Computed values

At the BLYP level, orthorhombic IrRu7 (Fmm2, No. 42) shows a calculated bandgap of 0.00 eV.
According to CAM-B3LYP, trigonal Hg8SSe7 (P3m1, No. 156) has a calculated bandgap of 2.05 eV.